Calculated properties

According to RPBE ΔSCF on r²SCAN+rVV10 geometries, a Cl atom (in Cl2Mo; bonded to Mo) of reacted MoCl5 (split into Cl2Mo (on Ta) and 3 × Cl (on Ta)) on bare θ-TaN(0001), ending in Ta (1.12 nm⁻² coverage) (remark: not checked against measurements; the surface is metastable, as it has a lower form; other products may be lower) has a ΔBE(Cl 2p3/2) vs. Cl bonded to H in HCl(g) (adsorbate-free surface work function Φ added) of -4.50 eV. At the PBEsol ΔSCF on r²SCAN+rVV10 geometries level, a Cl atom (bonded to Ge of the surface) of the adsorbed product of the step TiCl4 → TiCl3* + Cl* on bare Ge(100) p(2×2) surface with tilted dimers (0.78 nm⁻² coverage) (remark: not checked against measurements; the product may have lower forms) shows a Cl 2p3/2 BE shift (reference: Cl attached to Ti in TiCl₄ vapor) of -3.06 eV. At the r²SCAN ΔSCF on r²SCAN+rVV10 geometries level, a Cl atom (in Cl2P; bonded to P) of reacted PCl3 (split into Cl2P (on Hf and O) and Cl (on Hf)) on hydroxylated m-HfO₂(1̄11) with terminal and bridging OH coverages of 2.3 and 2.3 nm⁻² (0.76 nm⁻² coverage) (remark: not checked against measurements; other products may be lower) shows a Cl 2p3/2 BE shift (reference: Cl attached to P in PCl₃ vapor) of -2.04 eV, an initial-state contribution to the Cl 2p3/2 core-level shift relative to Cl bonded to P in gas-phase PCl₃ of -0.85 eV and a Cl 2p3/2 BE shift due to final-state effects, referenced to Cl bound to P in PCl₃ vapor of -1.19 eV. According to RPBE ΔSCF on r²SCAN+rVV10 geometries, a Cl atom (bonded to Nb) of intact adsorbed NbCl5 on clean NiAl(110) (1.08 nm⁻² coverage) (remark: not checked against measurements; a charge-transfer final state, so the main line may lie higher) has a ΔE_B(Cl 2p3/2) + Φ(adsorbate-free surface), relative to the average over 5 Cl bonded to Nb in gaseous NbCl₅ of -3.56 eV.